{"formula": "K3NaMnO3I2", "sg": "C2/m", "xc": "r2SCAN+rVV10", "D_calc [g/cm³]": 2.82, "cohesion energy [eV/atom]": 3.65}
{"formula": "RbLiCd3S4", "sg": "No. 160", "xc": "an optimally tuned hybrid with spin-orbit coupling", "computed bandgap [eV]": 3.28}